Computed values

Formula	Symmetry	System	Theory	Remark	Result	experimental value
AlTiSiN	P63mc	(11-20) surface, 7.1 Å film	PBEsol	doubtful: a label or description may not fit the structure that was computed	work function 3.61 eV	-
orthorhombic Sc4PtAu3	Pmmm	neutral Au_{Sc} center (next to 6 Au, 2 Pt and 6 Sc), 32-atom simulation cell	PBEsol	-	density of states within about 0.4 eV of the Fermi level 0.649 states/eV per atom	-
CaMg2Zn9	C2/m	(100) surface, 4.2 Å film	BEEF-vdW	doubtful	density of states within about 0.2 eV of the Fermi level 0.512 states/eV per atom	-
monoclinic Ge2Si13C	Cm	Sn_{Si} center (site 13 of 13), substitution level 1/39	r2SCAN	-	lattice constant a 16.51 Å; lattice constant b 3.789 Å; lattice constant c 12.57 Å; mean distance from the doped site to its 4 nearest neighbours 2.548 Å; change in volume per atom 1.209 %	-
(010)-oriented orthorhombic TaCo surface	Cmcm	thickness t = 8.3 Å	AM05	-	work function 3.45 eV	-
orthorhombic Ca3Hf2TiIr3Ga3	Imm2	-	r2SCAN	-	bulk modulus 132 GPa	-
Fe2Pt2Ni3	C2/m	(100) surface, 12.2 Å film	EAM (force field)	-	surface energy 2.48 J/m2	-
(11-20)-oriented hcp gold surface	P6_3/mmc	thickness t = 5.7 Å	PBEsol	-	work function 5.18 eV	Au (Fm-3m): work function = 5.1 eV (approximate)
(0001)-oriented hexagonal ZrCu3 surface	P6_3/mmc	thickness t = 6.3 Å	WC	-	density of states within about 0.2 eV of the Fermi level 0.958 states/eV per atom	-
(11-20)-oriented epsilon-nickel nitride surface	-	thickness t = 9.1 Å	r2SCAN	-	calculated band gap 0.00 eV	-
Pt2Cu	-	thin (001)-oriented layer, ≈11 Å thick, Pt → Pd substitution at the outermost Pt sites	HSE06	-	calculated band gap 0.00 eV	-
(010)-oriented monoclinic Cu2CdSiS3Se surface	Cm	thickness t = 3.9 Å	PBEsol	-	electron affinity 4.05 eV	-
(110)-oriented tetragonal Y5PtTe4 surface	I4/mmm	thickness t = 8.9 Å	r2SCAN	-	density of states within about 0.2 eV of the Fermi level 0.657 states/eV per atom	-
Ni3Al2AgCu9	Cm	-	PBEsol	-	density of states within about 0.4 eV of the Fermi level 0.498 states/eV per atom; energy of mixing from NiAgCu3 and NiAlCu3 in the R3m structure -18.93 meV/atom	-
HgVO3	P-1	sheet, 1 layer	LDA	-	electron affinity 5.80 eV	-
(001)-oriented monoclinic UPb2TeO8 surface	P2_1/c	thickness t = 4.0 Å	HISS	-	calculated smallest direct gap 4.533 eV	-
Pt3Pd2Ga	C2/m	(010) surface, 12.5 Å film	HISS	-	density of states within about 0.2 eV of the Fermi level 0.638 states/eV per atom	-
(10-10)-oriented hexagonal Ca3Pt2In3 surface	P-62m	thickness t = 6.4 Å	r²SCAN+SOC	-	surface energy 0.91 J/m2	-
rhombohedral Ge6SnTe8	R-3	isolated sheet, 1-layer-thick film	HSE06	-	ionization energy 5.33 eV	-
rhombohedral Mo2CrMn3	R-3m	W_{Mo} center, substitution level 1/8	r2SCAN	doubtful: the cells may be in different spin or electronic states, so their differences needn't come from the stated change	substitution energy -2.31 eV	-
NbMo3S4Se4	Cm	-	BEEF-vdW	-	density of states within about 0.4 eV of the Fermi level 0.329 states/eV per atom	-
tetragonal V5S4	I4/m	Sb_{V} center (12-fold site), substitution level 1/15	AM05	-	density of states within about 0.4 eV of the Fermi level 0.789 states/eV per atom	-
tetragonal Ir3Rh	P4/mmm	neutral Ir_{Rh} center, 32-atom simulation cell	r²SCAN+SOC	-	density of states within about 0.4 eV of the Fermi level 0.981 states/eV per atom	-
La3RhPt2In3	P31m	Pb substituting for In, 1 in 9	r2SCAN	-	density of states within about 0.4 eV of the Fermi level 0.642 states/eV per atom	-